First-principles data

Task: estimate the r2SCAN result for Mg₂CdZnO₄ (magnesium cadmium zinc oxide) (C2/m, monoclinic) (remark: doubtful: it includes the strain energy of another functional's geometry).
Answer: enthalpy of formation -2.2 eV per atom

Q: What does r²SCAN+D3(BJ) give for W2SSe2Te (Cm)?
A: The enthalpy of formation is -0.5 eV per atom.

Task: estimate the PBE result for BaSrZrTiO₆ (Pmmm, orthorhombic).
Answer: enthalpy of formation -3.2 eV per atom

Q: What does PET-OMAD-S (machine-learned potential) give for Cu₂AlN₂I (I4̄m2, tetragonal)?
A: The enthalpy of formation is -0.1 eV per atom.

When AuSn4 (η, Aea2) is measured, the formation enthalpy is -38.7 kJ/mol, or -0.0802 eV/atom (273 K).
Q: What does RPBE give for eta-AuSn₄ (Ccce, orthorhombic) (remark: doubtful: it includes the strain energy of another functional's geometry)?
A: The enthalpy of formation is 0.0 eV per atom.

Measurements on GeSe2 (phase not stated) find a formation enthalpy of -93.2 kJ/mol (single crystal, 298.15 K, mean of two discrepant calorimetric methods, uncertainty 12 kJ/mol, fluorine combustion).
Task: estimate the LDA result for GeSe₂ (germanium diselenide) (Ibam, orthorhombic) (remark: doubtful: it includes the strain energy of another functional's geometry).
Answer: enthalpy of formation -0.1 eV per atom

Task: estimate the LDA result for Sb3GaSe2S2Te2 (Cm) (remark: doubtful: it includes the strain energy of another functional's geometry).
Answer: enthalpy of formation -0.2 eV per atom

Q: What does PBE+D3(BJ) give for a sheet of Hf2Zr3S10 (C2/m) (1 layer)?
A: The enthalpy of formation is -1.6 eV per atom.